First-principles data

1. Si(100)-(2×1), with one Cl on each dimer atom, etch step (*Si)2(*SiCl)Si• + PF5(g) → (*Si)2(*SiCl)SiF + PF4(g) (the dangling bond taking F from PF5), 1.18 nm² cell: HSE06-D3(BJ)//r2SCAN+rVV10 (remark: its k-points omit Γ, so the gap may be too wide) vacuum-referenced energy of the slab's lowest unoccupied state after reaction and desorption of any volatile product -4.66 eV
2. Cl-for-O substitution in the amorphous HfO<sub>2</sub> layer of an Ru(0001)-electrode stack, 3-fold Hf-coordinated site in a-HfO<sub>2</sub>, 8.6 Å from the electrode's outermost plane at interface 1, 10.5×10¹³ cm⁻²: HSE06 (remark: one site in one model; the charge is unsure; run without spin) defect charge state q at the Fermi level of the electrode 1 e
3. adsorbate-free β-Ga<sub>2</sub>O<sub>3</sub>(010), etch step *OH + *OH → *O + H2O(g) (H2O forming from OH and a neighbouring OH; once the site has reacted with 2 HF), computational cell spanning 1.37 nm² in the surface plane: HSE06-D3(BJ)//r2SCAN+rVV10 (remark: not checked against measurements; a higher saddle may lie on the way; the initial surface may have a lower form; the product is barely a minimum; the saddle covers only a later part of the step; the saddle covers only part of the step; the surface is metastable, as it has a lower form) activation energy of the reverse reaction starting from the adsorbed products 0.03 eV
4. wurtzite ZnO, Tc incorporated on the Zn sublattice, charge-state-specific ground-state geometry: HSEsol (remark: not checked against measurements) relaxation volume at charge +1, Fermi level at the top of the valence band 9.8 Å3, charge-state +1 relaxation volume, Fermi level pinned to the conduction band edge 12.1 Å3, dE_f/dε_∥ ((001) biaxial strain, tension positive, charge state +1, E<sub>F</sub> = E<sub>VBM</sub>) -208 meV/%, minimum ∂E<sub>form</sub>/∂ε over orientations, uniaxial tension along [100] with lateral relaxation, charge state +1, Fermi level at E<sub>v</sub> -84 meV/%, maximum strain derivative of the defect formation energy over orientations, uniaxial tension along [100], charge state +1, Fermi level at the VBM -44 meV/%
5. the gas-phase abstraction Cu(Me-amd) + CH3 → Cu(CH3NC(CH3)NCH2) + CH4, Me-amd: N,N'-dimethylacetamidinate: ωB97X-D3(BJ) d(C-H) for the reacting bond of reactant 1 1.10 angstrom, MBO(C–H) for the reacting bond in the first reactant 0.97, Hirshfeld charge of Cu in the first reactant 0.38 e, Hirshfeld partial charge on C at the reaction center of the first reactant -0.08 e
6. 2H-MoTe2 (P63/mmc) with V on 3.12% of the Mo sites (4.1×10²⁰ cm⁻³), bulk layered crystal, periodic array of neutral dopants, at the undoped r2SCAN+rVV10 lattice, no spin-orbit coupling: r2SCAN on r2SCAN+rVV10 geometries (remark: not checked against measurements; the sampled k-points may miss some valleys) VBM position above E<sub>F</sub> in the charged, jellium-compensated undoped cell with the same hole count 0.120 eV
7. substrate-free Hf<sub>0.5</sub>Zr<sub>0.5</sub>O<sub>2</sub> film with a thickness of 8 cation layers, cut parallel to the (101) plane of the polar Pca21 crystal, c as the polar axis, Hf layers alternating with Zr layers, each surface carrying 3 adsorbed HCl per 37 Å²: LDA on r2SCAN+rVV10 geometries (remark: not checked against measurements; includes the effect of the field from its faces' net charge; it may have no barrier to the lower form; only metastable) surface excess energy per unit area relative to the parent crystal and gaseous HCl at 0 K, averaged over both sides -0.220 J/m², relative energy ΔE taking the bulk m-phase (P21/c) and isolated HCl at 0 K as zero -20.0 meV per cation
8. amorphous SiOC (9 at.% C, no H, modeled as Si<sub>42</sub>C<sub>10</sub>O<sub>64</sub>), reaction Si-C + CH3OH → Si-OCH3 + H-C of one molecule with one Si-C bond, at one 2.05 Å bond picked for a low transition state, with the attacked Si bonded to 2 O and 2 C, and the leaving C to 4 Si at angles of 100°, 101° and 113° to the bond, at the transition state: r2SCAN+rVV10 (remark: the glass is a bond-switching model) imaginary frequency (rest of the glass fixed) 97 cm⁻¹, r(Si_attacked–C_leaving) 3.06 angstrom, interatomic distance from the attacked Si center to the O of the reacting molecule 1.79 angstrom, internuclear distance r from the transferred H to the O of the attacking molecule 1.03 angstrom, C···H distance (leaving atom to transferred atom) 1.77 angstrom